Computed values

Task: estimate the optB86b-vdW result for galena (PbS) in Fm-3m.
Answer: net magnetic moment 0.00 μB per atom

Task: estimate the r2SCAN+U+rVV10 result for cubic CuTaCOF6 in P2_13.
Answer: net magnetic moment 0.00 μB per atom

Q: What does r²SCAN give for ScWMoB6 in R3m?
A: The net magnetic moment is 0.00 μB per atom.

Task: estimate the r2SCAN+rVV10 result for orthorhombic Cs6AuCd in Amm2 (remark: the magnetic order is undecided).
Answer: net magnetic moment 0.08 μB per atom

Task: estimate the r²SCAN result for rhombohedral PrBiO3 in R3c (remark: 4f moments left out).
Answer: net magnetic moment 0.00 μB per atom

Q: What does r2SCAN+rVV10 give for monoclinic ordered Cs2ZnSn0.5Ge0.5Te4 in Cc?
A: The net magnetic moment is 0.00 μB per atom.

Q: What does r2SCAN+rVV10 give for La5BiTe4 in I4/mmm?
A: The net magnetic moment is 0.00 μB per atom.

Task: estimate the r²SCAN result for V2CSb in P63/mmc.
Answer: net magnetic moment 0.00 μB per atom

Task: estimate the r²SCAN result for hexagonal SrAlSn in P-6m2.
Answer: net magnetic moment 0.00 μB per atom

Q: What does r²SCAN give for Dy2Pt2Pb in P4/mbm (remark: 4f moments left out)?
A: The net magnetic moment is 0.00 μB per atom.

Q: What does r²SCAN give for tetragonal ordered Sc0.5Al0.5Zr6N8 in P4/mmm?
A: The net magnetic moment is 0.00 μB per atom.

Q: What does r2SCAN+U give for tetragonal K3CoO4 in I-42m?
A: The net magnetic moment is 0.00 μB per atom.